Compound	Space group	System	Theory	Remark	Highest-frequency Γ mode without LO–TO splitting [cm⁻¹]
TaVSi2	R-3m, rhombohedral	-	PET-MAD-S 1.6 (machine-learned potential)	without LO-TO splitting	400
HfSiSe	P4/nmm, tetragonal	(100) plane strained biaxially by +2%	DFT (r2SCAN)	without LO-TO splitting	331